{"formula": "PtRuZn2", "sg": "P4/mmm, tetragonal", "case": "2 GPa", "xc": "DFT-LDA", "D(E) averaged from about 0.2 eV below to about 0.2 eV above EF [states/eV per atom]": 0.844}
{"formula": "Pt4GeSi", "sg": "P-6m2, hexagonal", "xc": "DFT (PBEsol)", "remark": "doubtful: it includes the strain energy of another functional's geometry", "E_f [eV/atom]": -0.34}
{"formula": "Mg3ZnSi4N8", "sg": "P1", "xc": "DFT (PBEsol)", "E_f [eV/atom]": -1.22}
{"formula": "Nb5TaN6", "sg": "P-62m, hexagonal", "xc": "DFT (PBEsol)", "calculated bandgap [eV]": 0.00}